First-principles data

Q: What does PET-OMat-S (machine-learned potential) give for LaY2Sc2 in P4/mbm (remark: without LO-TO splitting)?
A: The top zone-centre optical mode is 224 cm-1.

Q: What does MACE-MPA-0 (machine-learned potential) give for SrCl4 in P-1 (remark: without LO-TO splitting)?
A: The top zone-centre optical mode is 387 cm-1.